Computed values

compound; symmetry; case; theory; remark; substitution energy [eV]
cubic Al2Nb3C; P4_132; point defect Zn(Al), sublattice concentration 1/8; BEEF-vdW; -; 0.39
trigonal Pt2S2SeTe; P3m1; point defect Cl(Te) (site 2 of 2), sublattice concentration 1/6; r2SCAN+rVV10; -; -0.03
monoclinic GaAg5Ba6; C2/m; point defect Zn(Ag) (site 3 of 3), sublattice concentration 1/10; r2SCAN+SOC; doubtful: it includes the strain energy of another functional's geometry; 0.16
hexagonal Mo4WN5; P-6m2; point defect O(N) (site 3 of 3), sublattice concentration 1/20; LDA; doubtful: it includes the strain energy of another functional's geometry; 0.18
rock-salt magnesium selenide; Fm-3m; point defect Si(Se), sublattice concentration 1/27; MS-B86bl; doubtful: it includes the strain energy of another functional's geometry; 4.93
tetragonal InCuPd6; P4/mmm; point defect Pt(Pd) (next to 2 Cu, 2 In and 8 Pd), sublattice concentration 1/24; GGA-PBEsol; -; 0.01
Sc2S3; Fddd; Nb substituting for Sc (site 1 of 2), 1 in 16; r²SCAN; -; 3.03
pseudobrookite-type aluminum titanate; -; point defect Mo(Ti), sublattice concentration 1/6; GGA-PBEsol; -; 4.78
tetragonal V5Se4; I4/m; point defect Sb(V) (12-fold site), sublattice concentration 1/15; GGA-PBEsol; -; 3.31
monoclinic Ti3Hf2C4; C2/m; point defect O(C) (next to 1 Hf and 5 Ti), sublattice concentration 1/12; MACE-MPA-0 (machine-learned potential); -; -3.53
rhombohedral CoTiSi4; R-3m; point defect Al(Si) (6-fold site), sublattice concentration 1/16; LDA; doubtful: it includes the strain energy of another functional's geometry; 0.16
cubic niobium monoxide; Pm-3m; point defect Pb(Nb), sublattice concentration 1/12; GGA-PBEsol; -; 4.17
monoclinic AlGa2In3Sb6; Pm; point defect As(Sb) (next to 1 Ga and 3 In), sublattice concentration 1/12; optB86b-vdW; doubtful: it includes the strain energy of another functional's geometry; -0.25
rhombohedral Ga3InP3As; R3m; point defect Si(As), sublattice concentration 1/4; HSE06; doubtful: it includes the strain energy of another functional's geometry; 1.60
FrLiZnPo2; I-4m2; Bi substituting for Po, 1 in 10; r²SCAN; -; 1.61
Ni2In3; P-3m1; Cd substituting for Ni, 1 in 12; GGA-PBEsol; -; 1.16